When CdSc2S4 (Fd-3m) is measured, the optical gap is 2.3 eV (spinel, optical absorption). HSE06 hybrid DFT predicts that CdSc2S4 (space group Fd-3m) (on the r2SCAN structure) has a calculated lowest direct bandgap of 1.97 eV.

r2SCAN meta-GGA gives perovskite samarium scandate a B$_0$ of 178 GPa.